Simulation summary

[PET-MAD-S 1.6 (machine-learned potential)] ReMoSe3S, ultrathin sheet: alloy formation energy referenced to the corresponding MoReS4 and MoReSe4 sheets = 9.869 meV/atom